First-principles data

Formula; Symmetry; Case; Method; Remark; Result
FePt2Ni; I-4m2, No. 119; (100) face, 9.3 Å thick; HISS; -; work function 4.80 eV
InAg8Te6; P1, No. 1; dopants on nearby sites; r²SCAN; -; density of states within about 0.4 eV of the Fermi level 0.296 states/eV per atom
TeO3; -; substitutional chlorine on the oxygen site (Cl_O) in a sheet, 1 out of 24; HLE17; doubtful; "net spin moment of the cell 0.500 μB; largest spin moment on one atom 0.062 μB"
Ga5AlN6; C222, No. 21; neutral nitrogen self-interstitial (N_i), 24-atom supercell, referenced to the pure elements; LDA; doubtful: it includes the strain energy of another functional's geometry; formation energy 4.61 eV
Ti7CuAl6; P2/m, No. 10; substitutional magnesium on the titanium site (Mg_Ti) (site 2 of 4), 1 out of 14; r²SCAN+SOC; -; density of states within about 0.4 eV of the Fermi level 0.811 states/eV per atom
GdOs2Si2; I4/mmm, No. 139; substitutional gold on the osmium site (Au_Os), 1 out of 10; HSEsol; -; "density of states within about 0.4 eV of the Fermi level 0.328 states/eV per atom; spin polarisation near the Fermi level -4.74 %; net spin moment of the cell 35.83 μB; largest spin moment on one atom 7.115 μB"
Pd3Sn; I4/mmm, No. 139; -; HSEsol; -; computed band gap 0.00 eV
HfTiTa2Ge2; I4mm; Nb substituting for Ta, 1 in 10; r²SCAN; -; "lattice constant a 3.826 Å; lattice constant c 14.48 Å; mean distance from the doped site to its 12 nearest neighbours 2.887 Å; change in volume per atom 0.003 %"